When ReF4 [I4/mmm, #139] (temperature: 300) is calculated with Boltzmann equation in r2SCAN+rVV10 (remark: without scattering by spins), the directionally averaged κL at 300 K (r2SCAN, with vdW corrections for layers and chains) is 7.70 W m⁻¹ K⁻¹, the lattice thermal conductivity along the least conductive direction at 300 K (BTE, r2SCAN) is 2.77 W m⁻¹ K⁻¹ and the max-to-min anisotropy ratio of the phonon thermal conductivity at 300 K from r²SCAN BTE calculations is 3.65.